{"compound": "Ge1 Si3 Sr2 Zn4", "space_group": "P-4m2", "system": "biaxially strained by -1% in the (001) plane", "method": "DFT-PBEsol", "calculated band gap [eV]": 0.00}
{"compound": "Nb6 Ta1", "space_group": "I4/mmm", "system": "biaxially strained by +0.8% in the (001) plane", "method": "DFT-HSE06", "calculated band gap [eV]": 0.00}
{"compound": "Co2 Fe4 Pd1", "space_group": "I4mm", "system": "biaxially strained by +1.6% in the (110) plane", "method": "DFT-r2SCAN", "calculated band gap [eV]": 0.00}
{"compound": "Ag1 Al1 O4 Si1", "space_group": "I-4", "method": "HSEsol", "calculated band gap [eV]": 3.92}
{"compound": "MgBeSe2", "space_group": "P3m1", "method": "PBE0@PBE", "calculated band gap [eV]": 4.32}
{"compound": "barium ruthenate", "space_group": "P6_3mc", "system": "biaxially strained by -3% in the (10-10) plane", "method": "SOGGA", "calculated band gap [eV]": 0.00}
{"compound": "Ag6 Mg1 Ta1", "space_group": "P4/mmm", "system": "constrained to the MgTaPd6 lattice", "method": "DFT-HSE06", "calculated band gap [eV]": 0.00}
{"compound": "Al5 As3 In1 P3", "space_group": "P3m1", "system": "-2.25% [11-20] uniaxial strain, lateral dimensions fixed", "method": "B3LYP", "calculated band gap [eV]": 1.69}